First-principles data

Sn₂Ge₃SiN₈ (C2/m, #12), under uniaxial strain of +1.6% in the [100] direction by GGA-PBEsol -> cell volume per atom 10.9 Å³/atom
Ni₂PtFe (Pmm2, #25) by EAM (force field) -> cell volume per atom 11.4 Å³/atom
Pd₂TiZrSi₄ (Pm, #6) by GGA-PBEsol -> cell volume per atom 15.2 Å³/atom
VTaSe₅ (I4mm, #107) by GGA-PBEsol -> cell volume per atom 36.2 Å³/atom
Cd₄SSeTe₂ (Pm, #6), under uniaxial strain of +1% in the [010] direction by PET-MAD-S 1.6 (machine-learned potential) -> cell volume per atom 31.1 Å³/atom
Li₁₀CdCa (P6/mmm, #191) by PET-OMAD-S (machine-learned potential) -> cell volume per atom 21.6 Å³/atom
Nb₂SSe₃ (P3m1, #156) by GFN1-xTB (tight binding) -> cell volume per atom 17.2 Å³/atom
Sc₂La₃N₅ (C2/m, #12), under 1.5 GPa by MACE-MPA-0+D3(BJ) (machine-learned potential) -> cell volume per atom 15.1 Å³/atom
RhCu (P-6m2) by GGA-PBE -> cell volume per atom 13.3 Å³/atom
AlIn₃O₆ (R3, #146) by DFT-LDA -> cell volume per atom 11.3 Å³/atom
Hf₂CaO₅ (Cmcm, #63) by DFT-LDA -> cell volume per atom 13.9 Å³/atom
NiPtSi₂ (Pmn2₁, #31), under uniaxial strain of +3% in the [010] direction by vdW-DF-cx -> cell volume per atom 13.8 Å³/atom